crystal & symmetry & system & theory & result \\
\hline
C1 O2 Ti2 & I-4m2 & (110) plane strained biaxially by +2.4%, remaining dimensions unchanged & PBE+D3(BJ) & energy relative to the unstrained structure 5.928 meV per atom; average in-plane normal stress (+ tensile, − compressive) 3.272 GPa \\
fluorite-type PtAl2 & Fm-3m & cell parameters taken from PtGa2 & DFT-r2SCAN & avg. NN distance rNN 2.570 Å; avg. NN distance at the Al site (4 neighbors) 2.570 Å \\